Within PBEsol in Quantum ESPRESSO on VASP's geometries, a single-layer SnS sheet with the SnS-type lattice (relaxed from a polar initial structure) (remark: not checked against measurements) is found to have an in-plane electric polarisation (P_2D) of 138 pC/m.

Within HSE06 on r2SCAN+rVV10 geometries, ML NbOCl₂ (structure type: NbOI₂) (εxx = εyy = +2%, geometry optimized from a polar structure) (remark: not checked against measurements) is found to have an in-plane electric polarisation (P_2D) of 191 pC/m and a metal-ion effective charge averaged over its polar off-centering of 8.9 e.

Within HSE06 on r2SCAN+rVV10 geometries, ML GeS (structure type: SnS) (εxx = εyy = -1%, geometry optimized from a polar structure) (remark: not checked against measurements) is found to have an in-plane electric polarisation (P_2D) of 551 pC/m and a metal-ion effective charge averaged over its polar off-centering of 4.1 e.

an NbOI2-type monolayer of NbOBr2 (at +4% strain along the halogen-bridged axis with the other axis held, relaxed from a polar start) was studied in HSE06 on r2SCAN+rVV10 geometries (remark: not checked against measurements), where its in-plane electric polarisation (P_2D) equals 118 pC/m and its metal-ion effective charge averaged over its polar off-centering equals 9.6 e.

ML SnSe (structure type: SnS) (εxx = εyy = -1%, geometry optimized from a polar structure) was studied in HSE06 on r2SCAN+rVV10 geometries (remark: not checked against measurements), where its in-plane electric polarisation (P_2D) equals 290 pC/m and its metal-ion effective charge averaged over its polar off-centering equals 5.1 e.